Computed values

1. Pb4TeS3 (Pm-3m): PBE (remark: doubtful: it includes the strain energy of another functional's geometry) alloy formation enthalpy from the Fm-3m parent compounds PbTe and PbS 73.20 meV atom⁻¹